Simulation summary

Within LDA, Mg3Y3PtSi2(10-10) (space group P-62m) (film 12.4 angstroms in thickness) (remark: doubtful: it includes the strain energy of another functional's geometry) is found to have a surface energy of 1.53 J/m².

Within HSE06@PBE, a freestanding sheet of BiSbTe3 (space group P2_1/m) (1L) is found to have a calculated smallest direct gap of 1.413 eV.

Within GAM, Sr2AuBi (space group P4/mmm) is found to have a density of states within about 0.4 eV of the Fermi level of 0.401 states/eV per atom.

Mg6Ir2Rh(0001) (space group P-3m1) (film 8.4 angstroms in thickness) was studied in HSE, where its density of states within about 0.2 eV of the Fermi level equals 0.326 states/eV per atom.

Within r²SCAN+rVV10, substitutional silver on the zinc site (AgZn) in ZnMn3O7 (space group R-3) (substituted fraction x = 1/4) (remark: not the ground state) is found to have a net spin moment of the cell of 35 μB and a largest spin moment on one atom of 2.641 μB.

Within GGA-PBEsol, CdHgS2(010) (space group Pmc2_1) (film 7.2 angstroms in thickness) is found to have an ionization potential of 5.80 eV.

A neutral missing carbon atom (VC) (site 1 of 4) in ZrNb4CrC6 (space group P2/m) (24-site supercell) was studied in PBEsol+DMFT (remark: not the ground state), where its largest lasting moment of a d shell in the paramagnet equals 1.685 μB and its largest instantaneous moment of a d shell equals 2.418 μB.

Within vdW-DF3-opt2, a sheet of AlPSe3 (space group R3) (2 layers) is found to have a hole mass (harmonic mean over directions) of 0.361 m_e.

VMoS2TeSe (space group Pm) was studied in PBEsol+DMFT, where its calculated band gap equals 0.00 eV.

NbCoP(010) (space group Pnma) (film 3.6 angstroms in thickness) was studied in vdW-DF-cx, where its work function equals 4.17 eV.

Within PET-OMAD-S (machine-learned potential), the (110) surface of Y2AgSe (space group Cmcm) (7.8 Å film) is found to have a surface energy of 1.09 J/m².

Substitutional cadmium on the aluminum site (CdAl) in Mn2CoAl (space group F-43m) (substituted fraction x = 1/8) was studied in r²SCAN (remark: doubtful: the run may have ended in a false, metastable or unconverged electronic or spin state), where its substitution energy equals 1.89 eV.